yttrium platinum boride Y2Pt6B (space group Fm-3m, #225), using the Sc2Pt6B cell parameters | SCAN | calculated band gap: 0.00 eV
Mo3S4Se2 (space group Cm, #8), at 4 GPa | GW (G0W0@HSE06) | calculated band gap: 1.10 eV